formula; symmetry; system; functional; remark; result
4H-carborundum; -; Br interstitial (Br_i); the study of a defect in DD-RSH-CAM (with r2SCAN's lattice and size correction); -; "E_C − E_D (DD-RSH-CAM) 0.54 eV; DD-RSH-CAM acceptor transition level of the defect relative to the valence band maximum 2.82 eV; DD-RSH-CAM energy separation between the deepest defect level and the nearer of the VBM and CBM 0.54 eV"
zinc-blende gallium(III) arsenide; F-43m, cubic; N interstitial (N_i); the study of a defect in DD-RSH-CAM (with r2SCAN's lattice and size correction); -; "E_C − E_D (DD-RSH-CAM) 1.18 eV; DD-RSH-CAM energy separation between the deepest defect level and the nearer of the VBM and CBM 0.60 eV"
AgGa2AsSe2; I-4m2; Ga on Se's site; the study of a defect in DD-RSH-CAM (with r2SCAN+rVV10's lattice and size correction); -; "E_C − E_D (DD-RSH-CAM) 0.75 eV; DD-RSH-CAM acceptor transition level of the defect relative to the valence band maximum 0.74 eV; DD-RSH-CAM energy separation between the deepest defect level and the nearer of the VBM and CBM 0.41 eV"
β-aluminium telluride; -; Se interstitial (Se_i); the study of a defect in DD-RSH-CAM (with r2SCAN+rVV10's lattice and size correction); -; "E_C − E_D (DD-RSH-CAM) 2.28 eV; DD-RSH-CAM acceptor transition level of the defect relative to the valence band maximum 1.93 eV; DD-RSH-CAM energy separation between the deepest defect level and the nearer of the VBM and CBM 0.93 eV"
tetragonal MgHgSn2As4; I-4, tetragonal; Ge interstitial (Ge_i); a hydrogen-like model (on r2SCAN+rVV10's band mass); a hydrogen-like estimate; "E_C − E_D (DD-RSH-CAM) 0.00 eV; DD-RSH-CAM energy separation between the deepest defect level and the nearer of the VBM and CBM 0.01 eV"
triclinic BaTi6O13 (barium hexatitanate); P-1, triclinic; Al replacing Ti (Al_Ti); the study of a defect in DD-RSH-CAM (with r2SCAN's lattice and size correction); -; "E_C − E_D (DD-RSH-CAM) 3.33 eV; DD-RSH-CAM acceptor transition level of the defect relative to the valence band maximum 2.09 eV; DD-RSH-CAM energy separation between the deepest defect level and the nearer of the VBM and CBM 2.09 eV"
ε-indium(II) selenide; P-6m2, hexagonal; Te replacing In (Te_In); the study of a defect in DD-RSH-CAM (with r2SCAN+rVV10's lattice and size correction); -; "E_C − E_D (DD-RSH-CAM) 0.91 eV; DD-RSH-CAM acceptor transition level of the defect relative to the valence band maximum 0.55 eV; DD-RSH-CAM energy separation between the deepest defect level and the nearer of the VBM and CBM 0.55 eV"
tetragonal HgCdTe2; P-4m2, tetragonal; interstitial Hg (Hg_i); the study of a defect in DD-RSH-CAM (with r2SCAN+rVV10's lattice and size correction); -; "E_C − E_D (DD-RSH-CAM) 0.07 eV; DD-RSH-CAM energy separation between the deepest defect level and the nearer of the VBM and CBM 0.07 eV"
K2NiF4-type distrontium titanate; -; vanadium replacing Ti; the study of a defect in DD-RSH-CAM (with r2SCAN's lattice and size correction); -; E_C − E_D (DD-RSH-CAM) 3.16 eV
trigonal Dy2O3 (dysprosium(III) oxide); P-3m1, trigonal; Li replacing Dy (Li_Dy); the study of a defect in DD-RSH-CAM (with r2SCAN's lattice and size correction); 4f levels left out; "E_C − E_D (DD-RSH-CAM) 4.89 eV; DD-RSH-CAM acceptor transition level of the defect relative to the valence band maximum 2.28 eV; DD-RSH-CAM energy separation between the deepest defect level and the nearer of the VBM and CBM 2.28 eV"
c-Zr3N4; I-43d; interstitial H; a hydrogen-like model (on r2SCAN's band mass); a hydrogen-like estimate; "E_C − E_D (DD-RSH-CAM) 0.00 eV; DD-RSH-CAM energy separation between the deepest defect level and the nearer of the VBM and CBM 0.00 eV"
layered monoclinic germanium(IV) sulfide; -; In replacing Ge (In_Ge); the study of a defect in DD-RSH-CAM (with r2SCAN+rVV10's lattice and size correction); -; "E_C − E_D (DD-RSH-CAM) 3.24 eV; DD-RSH-CAM acceptor transition level of the defect relative to the valence band maximum 1.37 eV; DD-RSH-CAM energy separation between the deepest defect level and the nearer of the VBM and CBM 1.37 eV"